Simulation summary

r2SCAN ΔSCF gives an In atom (neighbours O at 2.11, 2.20, 2.22, 2.25 and 2.32 Å; H at 1.89 Å; nearest metal In at 3.12 Å; 1.89 Å from the defect) at an O vacancy holding two H (charge +2; as one H on metal and a hydroxyl; the missing O was bonded to 3 In and 1 Zn; nearest metals In at 2.0 Å, In at 2.5 Å, In at 2.6 Å, Zn at 2.6 Å and In at 3.6 Å) in amorphous indium gallium zinc oxide with an atomic ratio of In:Ga:Zn = 5:1:3 (remark: not checked against measurements; a learned potential made the glass; without the cell's charged background, about 0.2 eV higher per unit of positive charge) an In 3d XPS binding energy shift vs. the mean over In atoms in the defect-free film of 0.01 eV.
binary-encounter-Bethe (BEB) theory on Hartree-Fock orbitals with an ωB97M-V threshold gives gaseous InH2(NMe2) (name: (dimethylamido)dihydridoindium) (remark: not checked against measurements) a Maxwell-averaged electron ionisation rate coefficient ⟨σv⟩ at T$_e$ = 2 eV of 5.7e-16 m³/s, a Maxwell-averaged electron ionisation rate coefficient ⟨σv⟩ at T$_e$ = 3 eV of 3.5e-15 m³/s, a Maxwell-averaged electron ionisation rate coefficient ⟨σv⟩ at T$_e$ = 5 eV of 1.9e-14 m³/s and a Maxwell-averaged electron ionisation rate coefficient ⟨σv⟩ at T$_e$ = 10 eV of 9.2e-14 m³/s.
RPBE on r2SCAN+rVV10 geometries gives a shorted capacitor of polar (Pca21) Hf0.5Zr0.5O2 (001) between W(110) electrodes (8 cation planes thick, ordered alloy, bcc W strained to fit the film, abrupt single-domain model, polarization counted from cubic fluorite, with 1/2 H added for each outermost cation at its top interface, polarized away from the top interface) (remark: not checked against measurements; includes any change in the interface's reconstruction) an energy change from the stoichiometric interface (relative to H2 at 0 K, uncorrected) of -0.20 eV per H added.
CCSD(T)//ωB97X-D3(BJ) predicts that electron-impact ion-pair formation from gas-phase CF$_3$CN giving N⁺ and CF$_3$C⁻ (parent molecule: trifluoroacetonitrile) (remark: not checked against measurements) has a thermodynamic threshold energy at 0 K of 21.14 eV.
r²SCAN predicts that interstitial Na in α-Al2O3 (R-3c) (in the lowest form on its migration path) (remark: not checked against measurements) has a min eig(P$_{ij}$), elastic dipole tensor, q = +1, E$_F$ − E$_{VBM}$ = 0 (positive for expansion) of 8.5 eV, a second-largest principal value of the elastic dipole tensor P$_{ij}$ at q = +1 with the Fermi level at the valence band edge (positive sign for expansion) of 8.5 eV and a P$_{max}$(q = +1, E$_F$ = E$_{VBM}$), largest eigenvalue of the elastic dipole tensor (positive = expansion) of 30.1 eV.
HSE06 gives V_O with NH added, near the amorphous HfO$_2$/amorphous InGa$_3$Zn$_2$O$_8$ interface (0.7 Å from interface 1 on the amorphous InGa$_3$Zn$_2$O$_8$ side) (remark: one site in one model; a metastable level; the passivant doesn't stay bonded at the defect; this method missed its lab check) an ε(+1/0) − E$_{VBM}$, a-InGa$_3$Zn$_2$O$_8$ of 1.33 eV.
ωB97X-D3(BJ) predicts that gaseous SiMe3(NHSiMe3)⁺ (doublet, cation of: hexamethyldisilazane (HMDS)) has a highest Hirshfeld spin population on one methyl ligand of 0.06 and a Hirshfeld spin population on the trimethylsilylamido ligand of 0.88.
LAK on r2SCAN geometries gives InP (F-43m) with Te on 3.12% of the P sites (6.1×10²⁰ cm⁻³) (periodic array of neutral dopants, at the undoped r2SCAN+rVV10 lattice, no spin-orbit coupling) (remark: not checked against measurements) a free-electron-to-donor ratio n/N$_D$ of 1.
r2SCAN+rVV10 gives SiMe2(NMe2)2 adsorbed on bare bixbyite Y2O3(111) (adsorbed without dissociation, 0.52/nm²) (remark: not checked against measurements) an E$_{ad}$ (negative values indicate attraction to the surface) of -1.61 eV.
LAK on r2SCAN geometries predicts that an O atom (bonded to 2 In and 2 Zn; 3.31 Å from the defect) at an O vacancy (charge +2; the missing O was bonded to 2 In and 1 Zn; nearest metals In at 2.1 Å, Zn at 2.2 Å, In at 2.6 Å, In at 3.3 Å and In at 3.4 Å) in amorphous indium gallium zinc oxide with an atomic ratio of In:Ga:Zn = 10:1:1 (remark: such values missed their lab check; a learned potential made the glass) has a NQCC C_Q for ¹⁷O of 1.54 MHz.
B2GP-PLYP-D3(BJ)//ωB97X-D3(BJ) predicts that the gas-phase ion-pair formation e⁻ + GaHF → GaH⁺ + F⁻ + e⁻ (remark: not checked against measurements) has a thermodynamic threshold energy at 0 K of 9.06 eV.
r²SCAN gives an O atom (bonded to 1 In and 3 Zn; 3.46 Å from the defect) at an O vacancy holding two H (charge 0; as two H on metals; the missing O was bonded to 2 In and 1 Ga; nearest metals Ga at 1.8 Å, In at 2.1 Å, Zn at 3.0 Å, In at 3.2 Å and Zn at 3.4 Å) in amorphous In-Ga-Zn oxide (In:Ga:Zn = 5:1:6) (remark: not checked against measurements; a learned potential made the glass; includes a lasting rearrangement of the glass; with the core hole its sign may differ) an initial-state O 1s core-level binding energy shift relative to the O average in the defect-free film of -0.15 eV and an O 1s binding energy shift without final-state effects, relative to the same atom in the absence of the defect of -0.13 eV.
LAK with a full core hole on r2SCAN geometries gives a hydroxyl's O at interstitial H (charge +1) in amorphous indium gallium zinc oxide with an atomic ratio of In:Ga:Zn = 2:2:1 (remark: such values missed their lab check; a learned potential made the glass; some sites include a lasting rearrangement of the glass) a spectral center of mass of the oxygen K-edge XAS within 528–548 eV, after 1 eV broadening and alignment to the measured ZnO peak, mean over 16 sites of 539.42 eV, an O K-edge NEXAFS centroid position over 528–548 eV, lowest among 16 sites, after broadening by 1 eV and aligning to the peak measured for ZnO of 538.94 eV, a center of gravity of the O K-edge absorption spectrum between 528 and 548 eV (broadened by 1 eV, calibrated against the measured peak of ZnO, highest of 16 sites) of 540.22 eV, a site-to-site variation (1σ) in the O K-edge XAS centroid energy across 16 sites of 0.35 eV, a centroid of the O K-edge X-ray absorption spectrum from 528 to 548 eV, broadened by 1 eV, aligned to the experimental peak of ZnO and averaged over the 3 O sites coordinated by 1 Ga and 1 Zn of 539.42 eV and a centroid of the O K-edge X-ray absorption spectrum from 528 to 548 eV, broadened by 1 eV, aligned to the experimental peak of ZnO and averaged over the 3 O sites coordinated by 1 In and 1 Ga of 539.80 eV.
HSE06 on r2SCAN+rVV10 geometries predicts that SrTiO$_3$ perovskite with 2 Sc on Ti sites and 1 oxygen vacancy per 8 f.u. (relaxed to zero stress, lowest-energy configuration sampled, SG P1) (remark: not checked against measurements) has a computed bandgap of 4.0 eV.
r2SCAN + defect scattering theory predicts that a substitutional Y dopant in Al (aluminum) (Fm$\bar{3}$m) has a Δρ$_0$/c in the dilute limit of 4.98 μΩ cm per at.%.
ωB97M-V//ωB97X-D3(BJ) gives the gas-phase dissociation RhH3⁻ → RhH2 + H⁻ (remark: not checked against measurements) a dissociation energy D_0 of 2.59 eV.
DD-PBE0 on r2SCAN geometries predicts that an extra Cd atom in organosilicate glass (SiCOH) with two methyl groups to three Si (mean over cells' lowest sites) (remark: not checked against measurements; the glass is a bond-switching model) has a (2+/1+) thermodynamic transition level above the valence band edge of 4.17 eV and a (1+/0) thermodynamic transition level above the valence band edge of 4.54 eV.
transition-state theory on rev-vdW-DF2//r2SCAN+rVV10 predicts that the reaction Ru(CO)3(tmm·H)* + H2 → Ru(CO)2(tmm·H)(H2)* + CO on β-Si3N4(0001) with 6.0 OH and 6.0 NH per nm², carrying the product of O-H* + Ru(tmm)(CO)3 → O-Ru(CO)3(tmm·H)* (1.50 nm² cell, gas at 10 Pa) (remark: not checked against measurements; a lower path may exist; the ligand could probably leave far faster unaided; the slab has a lower form) has an Arrhenius activation energy of the reaction from the adsorbed state at 250 °C of 1.15 eV, a log10[k(250 °C)/s⁻¹] for the adsorbed precursor state reacting of 2.4, a log k$_b$ (base 10, backward reaction, s⁻¹) at 250 °C of 11.1 and a log10 of the probability of reaction per gas-surface collision at 250 °C of -10.5.
DD-PBE0 gives one added water molecule (whole or as two hydroxyls) in amorphous In-Zn oxide (In:Zn = 1:5) (at a site beside a void where it rests at charge 0 as two hydroxyls, with O bonded to Zn at 1.94 Å, Zn at 1.98 Å, Zn at 2.30 Å, and O bonded to Zn at 1.97 Å, Zn at 2.16 Å, Zn at 2.22 Å, Fermi level at the conduction band minimum, against water vapour) (remark: a learned potential made the glass; not checked against measurements, and a related check on crystals missed; without dispersion; one site in one model) an E$_{form}$, charge state 0 of -0.67 eV.
scalar-relativistic r2SCAN gives the Kr–Bi pair (neutral atoms, isolated) (lowest electronic state found, positive when Bi carries the partial positive charge) a dipole moment with the atoms 3.75 Å apart of -0.29 D.
ωB97M-V//PBE0-D3(BJ) predicts that the gas-phase reaction TeCl(NMe2) → TeCl + NMe2 (remark: not checked against measurements; spin-orbit coupling is treated only roughly) has a DH_298 (bond dissociation enthalpy) of 188.4 kJ mol⁻¹, a G(products) − G(reactants) at 298 K and 1 bar of 139 kJ mol⁻¹, a G(products) − G(reactants) at 500 K and 1 bar of 105 kJ mol⁻¹ and a G(products) − G(reactants) at 700 K and 1 bar of 71 kJ mol⁻¹.
transition-state theory on rev-vdW-DF2//r2SCAN+rVV10 gives the reaction Ru(EtCp)2 → C14H17Ru* + H* (by C-H scission; Ru(EtCp)2 = bis(ethylcyclopentadienyl)ruthenium) at a full inhibitor layer of 2,2,6,6-tetramethyl-3,5-heptanedione (enol) (bound by Hthd → C11H19O2* + ½ H2; 1.3 per nm²) on bare Cu(111) surface (1.48 nm² periodic slab, gas held at 10 Pa) (remark: not checked against measurements; assumes that the H is carried off; the inhibitors move aside, over an unknown barrier; with estimated vibrations) a common logarithm of the net per-site reaction rate in s⁻¹ at 150 °C, competition from other reactions ignored of -10.5, a common logarithm of the net per-site reaction rate in s⁻¹ at 250 °C, competition from other reactions ignored of -8.6 and a common logarithm of the net per-site reaction rate in s⁻¹ at 350 °C, competition from other reactions ignored of -7.3.
r²SCAN gives layered hexagonal (held flat) GaN with Zn on 25% of the cation sites and Zr on 25% of the cation sites (stress-free, one quasi-random Ga24Zn12Zr12N48 cell) (remark: not checked against measurements) a total energy difference with respect to the wurtzite phase of 199.5 meV per formula unit.
HSE06 on r2SCAN geometries gives an O atom (bonded to 1 In and 3 Zn; 2.84 Å from the defect) at interstitial H (charge -1; as a hydroxyl; nearest metals Ga at 2.5 Å, Zn at 2.6 Å, Zn at 2.6 Å, In at 2.6 Å and Zn at 2.7 Å) in amorphous indium gallium zinc oxide with an atomic ratio of In:Ga:Zn = 1:1:4 (remark: such values missed their lab check; a learned potential made the glass; it may ionize in a larger cell; metals trap two of the electrons, and in HSE06 such forms are almost never as stable as charge +1) a NQCC C_Q for ¹⁷O of 1.00 MHz.